First-principles data

We ran optB88-vdW//r²SCAN+rVV10 on the reaction Si(nBu)(OH)3 → Si(nBu)(OH)2* + OH* (Si(nBu)(OH)3 = butyltrihydroxysilane) on bare Mo(110) (1.12 nm² cell) (remark: not checked against measurements) and found that its annealed-surface reaction energy, separated reactants to adsorbed products is -2.30 eV.
We ran RPBE//rev-vdW-DF2 on the loss of one H atom from adsorbed CH3CH2C(O)CHCHCHCH to the Co(0001) surface, leaving CH3CH2C(O)CCHCHCH* and H* (remark: not checked against measurements) and found that its ΔEr (each adsorbed species calculated separately) is -0.03 eV.